1. zinc-blende GaP [F-43m], Mg–Mg complex (Mg(Ga)–Mg(Ga)): hybrid DFT (HSE06) pair binding energy for (Mg(Ga)–Mg(Ga))^- formed from Mg(Ga)^- + Mg(Ga)^- + h⁺ (isolated defects minus complex) 0.03 eV, pair binding energy for (Mg(Ga)–Mg(Ga))^2- formed from Mg(Ga)^- + Mg(Ga)^- (isolated defects minus complex) -0.34 eV
2. monoclinic Ca2Ge3O8 [C2/m], Ca antisite on the Ge site (Ca(Ge)), 4h site at (0, 0.26, 0.5), under the most favorable growth conditions for the defect: r2SCAN with HSE06 band edges (remark: further charges may be stable) formation energy with the Fermi level at midgap 2.88 eV
3. tetragonal Rb2TeI6(1 1 2) slab [P4/mnc], outermost layer half a plane of I, subsurface half a plane of I and I: r2SCAN+rVV10 surface energy per unit area 0.17 J/m^2
4. tetragonal intermetallic CoNi5(1 0 3) slab [P4/mmm], outermost layer CoNi5, subsurface CoNi5: DFT (r2SCAN) outward shift δz of outer Ni atoms with respect to mid-slab -0.02 Å, outward shift δz of outer Co atoms with respect to mid-slab -0.07 Å
5. tetragonal Cd2TeSe [I-42d]: r2SCAN+rVV10 with HSE06 band edges p-type pinning energy E_pin(p) − E_VBM -0.16 eV, n-type doping limit below the CBM -0.62 eV
6. rhombohedral In2C3N6 [R-3c], Cr-for-In substitution (Cr(In)): r2SCAN with HSE06 band edges (remark: further charges may be stable) transition level ε(+/0) measured from the VBM 0.61 eV, transition level ε(+/0) measured down from the CBM 2.75 eV
7. rhombohedral intermetallic Ca3ScAl8(0001) slab [R3m], outermost layer half a plane of Ca, subsurface 3 Al and Sc: DFT (r2SCAN) WF 2.44 eV
8. monoclinic calcium nickel ruthenium oxide (Ca2NiRuO6) [C2/m], (3 1 -1) face, outermost layer half a plane of O, subsurface half a plane of O and O, from the bulk band edges: DFT (r2SCAN) ionization energy 5.94 eV
9. Al3FeC3 [R-3m], chemically disordered alloy: DFT (r2SCAN) formation energy from the elements 0.05 eV/atom
10. rhombohedral intermetallic Ti3Ru4Zn(01-12) slab [R-3m], outermost layer half a plane of Ti, subsurface 2 Ru: DFT (r2SCAN) surface energy per unit area 2.78 J/m^2
11. Ruddlesden–Popper Sn2Ba3O7, Ho-for-Ba substitution (Ho(Ba)), reduced coordinates (0, 0, 0.19), position 4e: hybrid DFT (HSE06) (remark: 4f levels left out) transition level ε(+/0) measured from the VBM 3.52 eV, transition level ε(+/0) measured down from the CBM 0.02 eV
12. tetragonal intermetallic Mn7Pd9 [I4/mmm], dilute limit of Sc doping: DFT (r2SCAN) (remark: it replaces Mn; with a chemical potential of -0.88 eV for the replaced atom) heat of solution with respect to the pure elemental solute -1.99 eV